DFT results

N<sub>2</sub>O on the bare MgO(100) surface, undissociated, 0.71 molecules/nm² by r²SCAN+rVV10 => shortest O_ads–Mg_surf bond distance 2.49 angstrom, largest N-O bond length change upon adsorption 0.003 angstrom, largest Δr(N–N) upon adsorption -0.002 angstrom